Simulation summary

Q: What does PBEsol give for Sr2CdBiSb (Cmc2_1, orthorhombic)?
A: The energy of mixing from Sr2CdSb2 and Sr2CdBi2 in the Cmc21 structure is 0.052 meV/atom.